Calculated properties

rev-vdW-DF2 predicts that Al(CH3)2 adsorbed on Al/Rh-terminated RhAl(110) has a nearest-neighbour Al_ads–Rh_surf distance of 2.41 Å, a shortest aluminum-aluminum bond from adsorbate to surface of 2.95 Å, a nearest-neighbour C_ads–Rh_surf distance of 2.30 Å, a length of the longest Al-C bond within the adsorbed species of 2.25 Å and a r(C–H) within the adsorbate of 1.10 Å.